Calculated properties

| crystal | symmetry | system | theory | remark | result |
|---|---|---|---|---|---|
| BeZn3O4 | Pmn21, orthorhombic | Ga_Zn (site 2 of 2), 1 in 12 | DFT-PBEsol | - | substitution energy E_sub 0.22 eV |
| Ni3Bi2Te2 | C2/m, monoclinic | - | DFT-PBEsol | - | N(E) within ~0.2 eV of E_F 0.597 states/eV per atom; modulus of rigidity (Hill average) 37.11 GPa; E_VRH 97.69 GPa; Voigt-Reuss-Hill Poisson ratio ν_VRH 0.316; aggregate compressional wave velocity V_P 3.726 km s⁻¹; polycrystalline shear wave velocity 1.931 km s⁻¹ |
| Sc2CrH6 | Fm-3m, cubic | Mo_Cr, 1 in 4 | DFT-PBEsol | - | substitution energy E_sub 0.44 eV |
| clinoenstatite-type MgGeO3 | - | S_O (site 2 of 3), 1 in 24 | DFT-r2SCAN | - | substitution energy E_sub 3.78 eV |
| SnBi4S7 | P-3m1, trigonal | As_S (site 2 of 4), 1 in 21 | DFT-HSE06 | - | computed maximum bandgap in the neighbourhood of the Fermi energy 0.342 eV; computed E_LUMO − E_HOMO 0.342 eV; net μ_spin per cell 1 μ_B; maximum spin magnetic moment on a single atom 0.197 μ_B |
| Ti2TaW2Mo4 | C2/m, monoclinic | (1 0 0) slab, 6.4 Å film | rVV10 | doubtful: it includes the strain energy of another functional's geometry | surface energy σ 3.29 J/m^2 |
| Ca3RhCu | Pmmn, orthorhombic | (0 0 1) slab, 12.9 Å film | DFT-r2SCAN | - | N(E) within ~0.2 eV of E_F 0.373 states/eV per atom |
| Ba8Au2P | C2/m, monoclinic | (1 0 0) slab, 13.2 Å film | DFT-r2SCAN | doubtful: the cells may differ in a second way, such as a distortion that only some of them made, so their differences needn't come from the stated change | surface energy σ 0.25 J/m^2 |
| Mo5WSi2 | P-4m2 | - | PET-OMat-S (machine-learned potential) | - | modulus of rigidity (Hill average) 135.4 GPa; E_VRH 343.9 GPa; highest phonon frequency at q = 0 for the cell used in the calculation 328.6 cm-1; ΔH_mix relative to Mo3Si (Pm-3n) and W3Si (Pm-3n) 0.007 meV/atom; Voigt-Reuss-Hill Poisson ratio ν_VRH 0.270; aggregate compressional wave velocity V_P 6.530 km s⁻¹ |
| AlBAs2 | P1, triclinic | S_As (site 6 of 6), 1 in 24 | DFT-r2SCAN | - | net μ_spin per cell 1 μ_B; maximum spin magnetic moment on a single atom 0.358 μ_B |
| NbCrTe5 | P21/m | (010) surface, 9.3 Å film | DFT-PBEsol | - | net magnetization 0.38 μ_B/atom |
| TiTaO4 | P21/c, monoclinic | (0 1 0) slab, 9.4 Å film | DFT-HSE06 | - | net magnetization 0.17 μ_B/atom |
| CdHg4SeSTe3 | Pm, monoclinic | - | MS-PBEl | doubtful: it includes the strain energy of another functional's geometry | ΔH_mix relative to CdHg4Se2Te3 (R3m) and CdHg4S2Te3 (R3m) -0.126 meV/atom |
| LiY3 | P63/mmc, hexagonal | - | WC | - | N(E) within ~0.4 eV of E_F 1.637 states/eV per atom |
| MgCdZn2S4 | P3m1, trigonal | - | PET-OMat-S+D3(BJ) (machine-learned potential) | - | ΔE_f -0.96 eV/atom |
| PtV2Te6 | - | As_Te (next to 1 Pt and 2 V) in a sheet, 1 in 18 | DFT-PBEsol | - | substitution energy E_sub 0.50 eV |
| CoSe2 | - | (001)-oriented film, about 10 Å thick, with S for the outermost Se | PBEsol+DMFT | - | maximum dynamically screened moment of a d shell in the paramagnetic state 0.373 μ_B; maximum equal-time d-shell moment 1.492 μ_B; m*/m_band 1.358 |
| AgCuIn4 | Fmmm, orthorhombic | - | DFT-HSE06 | - | N(E) within ~0.4 eV of E_F 0.305 states/eV per atom |
| CaPtH4 | - | (001)-oriented film, about 10 Å thick (on the ordered crystal's own axes), with Cl for the outermost H | DFT-r2SCAN | doubtful | work function Φ 4.19 eV |
| RhClI2 | C2/m, monoclinic | nanosheet, 2 layers | DFT (LDA) | - | computed E_gap 0.98 eV |
| KTlCl4 | I41/a, tetragonal | (0 0 1) slab, 11.3 Å film | DFT-HSE06 | - | surface energy σ 0.06 J/m^2 |
| RuCo2NiAl4 | P4/mmm | - | DFT-PBEsol | - | N(E) within ~0.4 eV of E_F 0.483 states/eV per atom; spin polarization near the Fermi level 0.09 %; maximum spin magnetic moment on a single atom 0.036 μ_B |
| UPS | P4/nmm, tetragonal | (1 0 0) slab, 3.7 Å film | HISS | - | net magnetization 0.93 μ_B/atom |
| Zr2BiO2 | I4/mmm, tetragonal | (1 0 1) slab, 10.6 Å film | rMS-RPBEl | - | computed E_gap 0.00 eV |